Computed values

* TaTe2Br2 (C2/m, No. 12), arsenic on the tellurium site (4-fold site), 1 in 16: rVV10 energy of substitution 0.03 eV